compound	symmetry	case	functional	result
ordered Mg0.25Zn0.75Te	Amm2, orthorhombic	Ag_Zn (site 2 of 2), 1 of 12 replaced	HSE06 hybrid DFT	ΔE_sub 1.69 eV
AgAlMg6	Fmmm, orthorhombic	-	HSE06 hybrid DFT	calculated energy band gap 0.00 eV